Computed values

Formula, System, Functional, Remark, "Intrinsic coercive field from max. dE/dP along the path, forward switching [MV/cm]", "Intrinsic coercive field from the maximum slope of the switching path, backward [MV/cm]"
Sc-doped polar orthorhombic Hf0.5Zr0.5O2 (Pca2₁) with Sc on 12.5% of cation sites and charge-compensating vacancies on 3.12% of O sites, "cell relaxed to zero stress, single Hf14Zr14Sc4O62 SQS, all units switched together via the tetragonal structure", r²SCAN, the same calculation in r2SCAN+rVV10 missed its lab check; real films switch at far lower fields, 5.9, 5.4